Relaxed structures from a DFT study of interstitial Ti at the Frank partial of vacancy type in Si (Fd-3m)

They can include metastable forms and reference structures, such as a clean host or a free molecule. Learned potentials proposed many of the starting structures, and made any amorphous part.

The defect in the dipole's cell (Si616Ti), relaxed in r2SCAN:
617
Lattice="21.269 -20.057 -2.2998 19.0102 20.057 1.6686 0 0 15.3992" pbc="T T T"
Si 34.039 -3.71 -0.559
Si 36.261 -2.807 -0.592
Si 31.861 -7.127 -0.502
Si 34.028 -6.099 -0.55
Si 29.619 -3.445 -0.457
Si 22.971 -13.4 -0.351
Si 23.003 -11.052 -0.355
Si 29.702 -10.636 -0.425
Si 25.233 -10.197 -0.38
Si 25.265 -7.847 -0.377
Si 20.732 -7.299 -0.35
Si 27.456 -6.884 -0.406
Si 27.481 -4.531 -0.375
Si 22.934 -4.221 -0.356
Si 18.634 -1.136 -0.391
Si 18.402 -17.284 -0.328
Si 20.679 -16.531 -0.337
Si 20.713 -14.182 -0.332
Si 16.164 -13.318 -0.295
Si 16.184 -10.953 -0.289
Si 18.467 -10.34 -0.322
Si 18.492 -8.02 -0.332
Si 14.017 -6.866 -0.291
Si 20.732 -4.99 -0.349
Si 14.041 -4.534 -0.329
Si 16.35 -4.162 -0.346
Si 22.824 -1.933 -0.33
Si 24.952 -1.125 -0.296
Si 11.749 -9.69 -0.192
Si 11.725 -7.304 -0.161
Si 24.92 1.141 -0.187
Si 7.342 -6.029 -0.083
Si 7.378 -3.618 -0.039
Si 9.653 -2.876 -0.044
Si 0.547 0.388 0.034
Si 27.206 1.38 0
Si 2.798 -0.378 0.052
Si 7.302 0.438 0.139
Si 9.542 -0.348 0.25
Si 30.799 0.28 1.149
Si 13.203 -1.363 1.27
Si 33.012 -0.472 1.285
Si 39.691 -0.383 1.329
Si 37.448 0.387 1.32
Si 30.6 2.907 1.349
Si 32.912 -2.921 1.364
Si 15.484 -1.138 1.422
Si 32.864 3.656 1.377
Si 32.899 6.084 1.412
Si 26.38 -10.906 1.541
Si 28.566 -9.925 1.51
Si 28.605 -7.545 1.513
Si 30.74 -6.434 1.452
Si 30.776 -4.042 1.455
Si 26.307 -3.887 1.55
Si 19.645 -1.92 1.543
Si 15.447 1.127 1.509
Si 28.521 7.432 1.511
Si 28.5 9.803 1.53
Si 21.831 -17.292 1.589
Si 24.093 -16.498 1.58
Si 17.296 -14.126 1.623
Si 24.118 -14.137 1.572
Si 19.573 -13.427 1.599
Si 26.35 -13.278 1.55
Si 19.606 -11.087 1.598
Si 21.861 -10.324 1.574
Si 15.097 -10.086 1.643
Si 21.886 -7.991 1.572
Si 15.101 -7.741 1.628
Si 17.392 -7.238 1.595
Si 24.114 -7.154 1.551
Si 17.42 -4.94 1.581
Si 24.117 -4.824 1.565
Si 19.64 -4.226 1.575
Si 12.967 -3.645 1.594
Si 21.794 -1.152 1.589
Si 21.738 1.149 1.636
Si 17.555 1.946 1.569
Si 23.933 4.188 1.622
Si 26.226 4.585 1.577
Si 19.555 5.007 1.643
Si 26.246 6.926 1.572
Si 21.771 8.049 1.631
Si 21.783 10.368 1.64
Si 24.06 11.004 1.595
Si 24.077 13.363 1.619
Si 12.822 -10.63 1.713
Si 26.11 -1.584 1.666
Si 23.887 1.91 1.715
Si 17.358 4.223 1.666
Si 12.769 4.405 1.741
Si 19.536 7.314 1.662
Si 14.98 7.794 1.716
Si 15.009 10.153 1.727
Si 17.233 11.038 1.69
Si 17.261 13.391 1.696
Si 19.514 14.189 1.668
Si 19.541 16.538 1.681
Si 21.814 17.298 1.666
Si 8.399 -6.96 1.827
Si 10.65 -6.349 1.788
Si 10.66 -3.934 1.837
Si 12.792 6.781 1.762
Si 10.562 10.542 1.801
Si 3.956 -3.539 1.915
Si 6.229 -2.789 1.903
Si 10.687 3.133 1.938
Si 6.213 3.647 1.945
Si 6.223 6.036 1.922
Si 8.406 7.025 1.892
Si 6.178 -0.382 2.038
Si 27.731 0.121 1.98
Si 3.936 0.406 1.992
Si 3.972 2.795 1.954
Si 10.572 0.671 2.232
Si 29.726 -0.702 2.995
Si 12.626 -0.117 3.138
Si 36.316 -0.404 3.24
Si 34.09 0.395 3.219
Si 34.029 -6.077 3.302
Si 34.042 -3.678 3.294
Si 29.59 -3.184 3.297
Si 36.268 -2.8 3.263
Si 34.006 2.815 3.29
Si 36.274 3.566 3.276
Si 29.607 3.988 3.316
Si 29.705 -10.632 3.429
Si 31.869 -7.121 3.371
Si 27.469 -6.825 3.437
Si 16.485 -1.898 3.368
Si 14.25 1.58 3.44
Si 29.606 6.419 3.377
Si 31.85 7.037 3.352
Si 18.407 -17.283 3.532
Si 20.683 -16.529 3.518
Si 20.717 -14.179 3.52
Si 22.975 -13.393 3.5
Si 23.01 -11.042 3.495
Si 18.466 -10.341 3.527
Si 25.24 -10.177 3.468
Si 18.488 -8.022 3.518
Si 25.277 -7.818 3.469
Si 20.728 -7.302 3.499
Si 20.725 -4.995 3.5
Si 14.037 -4.536 3.521
Si 27.505 -4.447 3.45
Si 16.344 -4.165 3.505
Si 22.925 -4.224 3.493
Si 22.77 -1.941 3.532
Si 18.633 -1.139 3.465
Si 18.546 1.16 3.499
Si 20.681 1.937 3.535
Si 27.302 3.698 3.5
Si 22.852 4.97 3.544
Si 22.869 7.271 3.549
Si 25.149 7.811 3.491
Si 25.152 10.152 3.507
Si 27.423 10.717 3.463
Si 16.163 -13.319 3.555
Si 16.183 -10.955 3.56
Si 14.014 -6.869 3.558
Si 24.877 -1.122 3.576
Si 13.973 3.859 3.639
Si 20.641 4.243 3.563
Si 16.16 4.811 3.605
Si 16.15 7.138 3.632
Si 18.372 7.994 3.596
Si 18.386 10.327 3.608
Si 20.636 11.105 3.572
Si 20.662 13.444 3.586
Si 16.12 14.125 3.631
Si 22.936 14.159 3.553
Si 16.138 16.489 3.632
Si 18.393 17.296 3.613
Si 11.748 -9.693 3.654
Si 11.723 -7.306 3.687
Si 24.844 1.146 3.676
Si 11.66 7.462 3.708
Si 11.698 9.844 3.719
Si 13.872 10.86 3.667
Si 13.9 13.234 3.672
Si 7.34 -6.02 3.762
Si 7.379 -3.612 3.809
Si 9.655 -2.874 3.805
Si 27.121 1.402 3.799
Si 9.55 6.299 3.816
Si 2.797 -0.379 3.91
Si 0.546 0.388 3.897
Si 7.353 2.868 3.873
Si 9.54 3.874 3.86
Si 7.304 0.437 3.988
Si 9.544 -0.348 4.097
Si 30.705 0.358 4.979
Si 13.208 -1.362 5.121
Si 32.939 -0.431 5.103
Si 30.715 -3.894 5.248
Si 32.891 -2.873 5.205
Si 39.671 -0.382 5.187
Si 37.418 0.388 5.186
Si 30.59 2.918 5.212
Si 32.86 3.659 5.226
Si 30.708 -6.337 5.267
Si 15.49 -1.138 5.277
Si 32.898 6.082 5.261
Si 28.533 7.389 5.316
Si 21.833 -17.29 5.442
Si 24.095 -16.494 5.431
Si 24.12 -14.133 5.422
Si 19.57 -13.427 5.448
Si 26.351 -13.27 5.399
Si 19.606 -11.087 5.447
Si 26.381 -10.895 5.389
Si 21.861 -10.321 5.423
Si 28.565 -9.903 5.353
Si 21.888 -7.988 5.419
Si 28.605 -7.514 5.351
Si 17.392 -7.237 5.445
Si 24.116 -7.147 5.398
Si 17.419 -4.939 5.432
Si 24.122 -4.817 5.408
Si 19.638 -4.227 5.426
Si 26.312 -3.87 5.389
Si 12.969 -3.643 5.445
Si 19.64 -1.921 5.409
Si 15.459 1.126 5.372
Si 17.57 1.944 5.441
Si 26.215 4.643 5.387
Si 26.237 6.966 5.402
Si 28.507 9.777 5.358
Si 24.056 11.015 5.439
Si 17.291 -14.127 5.474
Si 15.098 -10.082 5.491
Si 15.102 -7.738 5.478
Si 26.088 -1.571 5.504
Si 21.785 -1.15 5.464
Si 21.655 1.149 5.475
Si 23.778 1.927 5.54
Si 17.355 4.22 5.518
Si 23.925 4.2 5.466
Si 19.547 5.006 5.495
Si 19.535 7.313 5.513
Si 21.768 8.049 5.481
Si 21.782 10.369 5.489
Si 17.236 11.037 5.544
Si 24.075 13.37 5.465
Si 19.515 14.188 5.521
Si 19.54 16.538 5.537
Si 21.814 17.296 5.52
Si 12.823 -10.623 5.562
Si 10.652 -6.345 5.636
Si 12.772 4.401 5.594
Si 12.796 6.776 5.618
Si 14.983 7.792 5.571
Si 15.012 10.151 5.585
Si 17.262 13.39 5.553
Si 8.401 -6.955 5.665
Si 10.662 -3.931 5.687
Si 27.711 0.134 5.735
Si 8.407 7.027 5.744
Si 10.565 10.545 5.662
Si 3.959 -3.542 5.767
Si 6.231 -2.791 5.754
Si 3.942 0.406 5.843
Si 3.972 2.797 5.805
Si 10.689 3.13 5.79
Si 6.213 3.649 5.795
Si 6.223 6.038 5.773
Si 6.183 -0.384 5.888
Si 10.57 0.669 6.081
Si 29.686 -0.618 6.881
Si 12.622 -0.119 6.987
Si 36.235 -2.791 7.118
Si 36.241 -0.396 7.096
Si 33.978 0.392 7.095
Si 33.986 2.814 7.143
Si 36.261 3.563 7.128
Si 31.832 -7.061 7.197
Si 34.005 -6.048 7.15
Si 33.992 -3.645 7.156
Si 29.568 -3.12 7.161
Si 16.49 -1.893 7.227
Si 29.598 4.023 7.166
Si 29.6 6.442 7.218
Si 31.849 7.045 7.198
Si 22.973 -13.392 7.349
Si 23.01 -11.04 7.344
Si 29.703 -10.623 7.269
Si 25.24 -10.173 7.317
Si 25.279 -7.813 7.315
Si 20.731 -7.299 7.348
Si 27.47 -6.815 7.283
Si 20.73 -4.992 7.348
Si 27.511 -4.434 7.289
Si 22.931 -4.224 7.342
Si 18.638 -1.134 7.331
Si 14.245 1.576 7.292
Si 27.28 3.812 7.304
Si 25.143 7.841 7.329
Si 27.424 10.726 7.288
Si 18.396 -17.282 7.382
Si 20.675 -16.528 7.369
Si 20.714 -14.178 7.37
Si 16.161 -13.313 7.404
Si 16.185 -10.949 7.409
Si 18.468 -10.338 7.376
Si 18.491 -8.019 7.367
Si 14.021 -6.86 7.407
Si 14.043 -4.529 7.372
Si 16.351 -4.16 7.358
Si 22.803 -1.941 7.397
Si 18.575 1.165 7.378
Si 26.922 1.548 7.377
Si 20.719 1.94 7.432
Si 20.64 4.246 7.414
Si 22.848 4.976 7.392
Si 22.871 7.277 7.4
Si 18.375 7.992 7.448
Si 25.149 10.174 7.35
Si 20.64 11.104 7.424
Si 20.666 13.443 7.437
Si 22.941 14.154 7.406
Si 11.753 -9.678 7.501
Si 11.729 -7.295 7.536
Si 24.92 -1.119 7.454
Si 24.707 1.145 7.489
Si 13.976 3.855 7.491
Si 16.163 4.809 7.459
Si 16.154 7.135 7.483
Si 18.39 10.325 7.46
Si 13.869 10.872 7.519
Si 13.891 13.252 7.527
Si 16.115 14.131 7.486
Si 16.128 16.496 7.494
Si 18.387 17.298 7.47
Si 7.344 -6.029 7.613
Si 11.661 7.463 7.561
Si 11.698 9.848 7.576
Si 7.38 -3.619 7.66
Si 9.654 -2.876 7.655
Si 0.551 0.39 7.74
Si 7.354 2.868 7.722
Si 9.541 3.874 7.709
Si 9.551 6.298 7.665
Si 2.801 -0.38 7.756
Si 7.305 0.437 7.839
Si 9.543 -0.349 7.948
Si 13.2 -1.363 8.971
Si 32.767 -0.4 8.994
Si 39.672 -0.382 9.021
Si 30.439 0.409 9.037
Si 37.42 0.39 9.007
Si 30.685 -6.314 9.121
Si 30.647 -3.869 9.144
Si 32.826 -2.85 9.078
Si 15.48 -1.138 9.127
Si 27.739 0.356 9.147
Si 30.562 2.963 9.067
Si 32.842 3.671 9.07
Si 32.895 6.095 9.111
Si 28.521 7.463 9.134
Si 26.351 -13.273 9.246
Si 26.379 -10.899 9.235
Si 28.564 -9.908 9.195
Si 28.597 -7.524 9.198
Si 24.12 -7.145 9.247
Si 26.334 -3.878 9.239
Si 15.451 1.125 9.225
Si 26.19 4.711 9.205
Si 26.233 7.021 9.242
Si 28.502 9.826 9.193
Si 21.833 -17.292 9.287
Si 24.095 -16.496 9.278
Si 17.284 -14.127 9.323
Si 24.119 -14.136 9.27
Si 19.566 -13.427 9.299
Si 19.605 -11.086 9.297
Si 21.86 -10.321 9.272
Si 15.112 -10.063 9.341
Si 21.891 -7.986 9.268
Si 15.114 -7.722 9.328
Si 17.404 -7.225 9.295
Si 17.434 -4.928 9.284
Si 24.136 -4.811 9.254
Si 19.656 -4.216 9.279
Si 12.967 -3.644 9.295
Si 19.668 -1.91 9.267
Si 21.821 -1.139 9.326
Si 17.56 1.946 9.296
Si 23.924 4.208 9.313
Si 21.773 8.051 9.334
Si 21.786 10.369 9.341
Si 24.063 11.005 9.3
Si 24.079 13.363 9.322
Si 12.84 -10.594 9.413
Si 26.224 -1.553 9.357
Si 21.754 1.165 9.371
Si 17.36 4.222 9.372
Si 12.772 4.397 9.443
Si 19.556 5.007 9.351
Si 19.539 7.313 9.366
Si 14.984 7.79 9.417
Si 15.014 10.15 9.429
Si 17.238 11.037 9.392
Si 17.265 13.39 9.4
Si 19.518 14.187 9.37
Si 19.543 16.537 9.385
Si 21.817 17.295 9.37
Si 8.402 -6.962 9.523
Si 10.652 -6.347 9.488
Si 10.66 -3.933 9.538
Si 23.905 1.933 9.479
Si 12.799 6.771 9.465
Si 10.547 10.584 9.495
Si 3.96 -3.543 9.617
Si 6.233 -2.794 9.603
Si 10.688 3.129 9.639
Si 6.214 3.65 9.643
Si 6.224 6.041 9.619
Si 8.407 7.033 9.588
Si 6.183 -0.385 9.737
Si 3.942 0.406 9.69
Si 3.975 2.797 9.653
Si 10.568 0.669 9.932
Si 12.618 -0.12 10.839
Ti 28.951 -0.65 10.95
Si 36.276 -0.4 10.916
Si 34.026 0.384 10.872
Si 29.586 4.242 10.928
Si 31.844 -7.096 11.017
Si 34.015 -6.075 10.982
Si 34.015 -3.679 10.958
Si 36.246 -2.798 10.953
Si 33.962 2.807 10.987
Si 36.245 3.563 10.981
Si 29.597 6.592 11.04
Si 31.866 7.082 11.045
Si 29.7 -10.627 11.115
Si 27.427 -6.905 11.136
Si 29.438 -3.244 11.114
Si 16.482 -1.895 11.072
Si 14.239 1.577 11.144
Si 27.303 1.591 11.116
Si 27.3 3.893 11.08
Si 18.401 -17.286 11.222
Si 20.677 -16.534 11.214
Si 20.71 -14.185 11.217
Si 22.967 -13.405 11.198
Si 22.998 -11.058 11.193
Si 18.47 -10.334 11.227
Si 25.224 -10.207 11.167
Si 18.5 -8.012 11.217
Si 25.249 -7.861 11.168
Si 20.744 -7.286 11.198
Si 20.757 -4.973 11.199
Si 27.464 -4.568 11.151
Si 14.041 -4.532 11.222
Si 16.35 -4.161 11.206
Si 22.967 -4.196 11.194
Si 22.888 -1.901 11.243
Si 18.629 -1.134 11.171
Si 18.573 1.164 11.223
Si 22.864 4.978 11.25
Si 25.158 7.814 11.209
Si 25.156 10.154 11.218
Si 27.427 10.716 11.152
Si 16.153 -13.316 11.254
Si 16.184 -10.948 11.26
Si 14.019 -6.863 11.258
Si 25.033 -1.083 11.285
Si 20.717 1.939 11.277
Si 13.975 3.856 11.341
Si 20.653 4.246 11.27
Si 16.162 4.812 11.308
Si 16.153 7.138 11.332
Si 22.877 7.277 11.253
Si 18.376 7.993 11.299
Si 18.391 10.326 11.309
Si 20.641 11.104 11.275
Si 20.666 13.443 11.288
Si 16.113 14.131 11.327
Si 22.942 14.153 11.258
Si 16.127 16.496 11.328
Si 18.386 17.298 11.311
Si 11.752 -9.682 11.357
Si 11.726 -7.298 11.389
Si 25.031 1.183 11.391
Si 11.657 7.468 11.397
Si 11.692 9.854 11.4
Si 13.867 10.869 11.356
Si 13.89 13.246 11.355
Si 7.344 -6.03 11.466
Si 7.38 -3.619 11.511
Si 9.654 -2.877 11.506
Si 9.549 6.302 11.51
Si 2.798 -0.379 11.602
Si 0.547 0.389 11.583
Si 7.353 2.868 11.57
Si 9.539 3.876 11.556
Si 7.303 0.437 11.687
Si 9.541 -0.35 11.798
Si 29.252 1.323 12.485
Si 30.802 -0.654 12.593
Si 13.197 -1.364 12.82
Si 33.073 -0.515 12.828
Si 30.701 -4.042 12.939
Si 32.898 -2.969 12.911
Si 39.676 -0.383 12.868
Si 37.424 0.385 12.852
Si 30.418 3.34 12.937
Si 32.81 3.648 12.922
Si 30.723 -6.429 12.971
Si 15.478 -1.138 12.974
Si 32.879 6.088 12.961
Si 28.529 7.435 13.032
Si 21.832 -17.293 13.136
Si 24.094 -16.499 13.128
Si 24.117 -14.14 13.12
Si 19.568 -13.429 13.146
Si 26.35 -13.281 13.098
Si 19.604 -11.089 13.147
Si 26.376 -10.911 13.087
Si 21.859 -10.327 13.123
Si 28.563 -9.93 13.053
Si 21.887 -7.992 13.122
Si 28.595 -7.555 13.05
Si 17.401 -7.23 13.144
Si 24.115 -7.16 13.102
Si 17.431 -4.933 13.13
Si 24.126 -4.829 13.12
Si 19.654 -4.219 13.123
Si 26.328 -3.928 13.099
Si 12.966 -3.646 13.145
Si 19.664 -1.914 13.095
Si 21.817 -1.144 13.144
Si 15.45 1.125 13.073
Si 17.559 1.946 13.14
Si 26.25 4.596 13.105
Si 26.253 6.935 13.12
Si 28.504 9.806 13.066
Si 17.288 -14.128 13.169
Si 15.105 -10.074 13.193
Si 15.109 -7.731 13.178
Si 26.227 -1.612 13.208
Si 21.782 1.156 13.186
Si 17.36 4.223 13.22
Si 23.954 4.202 13.165
Si 19.556 5.007 13.2
Si 19.54 7.314 13.216
Si 21.775 8.049 13.186
Si 21.786 10.368 13.193
Si 17.234 11.039 13.239
Si 24.064 11.003 13.154
Si 17.261 13.391 13.245
Si 24.079 13.362 13.173
Si 19.515 14.189 13.218
Si 19.541 16.538 13.23
Si 21.815 17.296 13.217
Si 12.831 -10.613 13.264
Si 10.65 -6.349 13.339
Si 23.94 1.925 13.269
Si 12.769 4.406 13.289
Si 12.792 6.781 13.309
Si 14.98 7.795 13.264
Si 15.009 10.154 13.274
Si 10.553 10.562 13.329
Si 8.401 -6.964 13.376
Si 10.659 -3.934 13.389
Si 8.405 7.031 13.436
Si 3.958 -3.541 13.465
Si 6.231 -2.793 13.453
Si 3.94 0.406 13.538
Si 3.974 2.796 13.502
Si 10.686 3.132 13.487
Si 6.213 3.65 13.492
Si 6.223 6.039 13.468
Si 6.181 -0.384 13.587
Si 10.565 0.67 13.78
Si 28.02 -0.156 13.856
Si 12.614 -0.121 14.686
Si 29.92 -1.1 14.753
Si 36.321 -0.409 14.785
Si 34.093 0.379 14.778
Si 33.978 2.804 14.832
Si 36.256 3.562 14.816
Si 16.485 -1.896 14.915
Si 31.853 7.058 14.908
Si 14.231 1.58 14.987
Si 29.564 4.165 14.972
Si 29.585 6.535 14.974
Si 27.427 10.713 15.012
Si 18.589 1.164 15.055
Si 20.737 1.936 15.098
Si 27.297 3.696 15.051
Si 20.657 4.242 15.113
Si 22.87 4.969 15.095
Si 22.879 7.27 15.102
Si 25.163 7.796 15.055
Si 18.372 7.996 15.145
Si 25.158 10.141 15.065
Si 20.638 11.106 15.123
Si 20.664 13.444 15.135
Si 22.939 14.156 15.105
Si 13.972 3.86 15.188
Si 16.159 4.814 15.155
Si 16.149 7.14 15.179
Si 11.656 7.47 15.248
Si 18.387 10.328 15.156
Si 13.867 10.867 15.207
Si 13.89 13.244 15.204
Si 16.113 14.128 15.175
Si 16.13 16.493 15.173
Si 18.388 17.297 15.159
Si 11.691 9.856 15.252
Si 7.352 2.869 15.421
Si 9.539 3.877 15.407
Si 9.548 6.303 15.36
